formula  case  functional  remark  result
Ru growth on Ru(10-11) by thermal ALD, half-cycle A: Ru(tmm)(CO)3, half-cycle B: HCOOH  doses: 10 Pa for 2 s then 100 Pa for 10 s, with 5 s purges, tmm: trimethylenemethane  a mean-field microkinetic model on rev-vdW-DF2 (worse than guessing on published processes)  this model missed its lab check; the model has no sink for the precursor's carbon, so any that stays limits growth; self-limited growth, with solid C favoured; the cycles swing, perhaps falsely, and their mean is taken  net Ru growth per cycle (300 °C) 2.9 atoms/nm²
thermal ALD of RuSi on Ru/Si-terminated CsCl-type RuSi(110) from RuH2(PF3)4, then SiH4  doses: 10 Pa for 2 s then 100 Pa for 10 s, with 5 s purges  a mean-field microkinetic model on r2SCAN+rVV10//rev-vdW-DF2 (worse than guessing on published processes)  this model missed its lab check; growth from the precursor alone may be false; unlimited, CVD-like growth from an endless supply of gas, off the film's composition; the precursor alone deposits more if its residues can form a compound  net Ru growth per cycle (400 °C) 2.4 atoms/nm²; net Si growth per cycle (400 °C) 3.6 atoms/nm²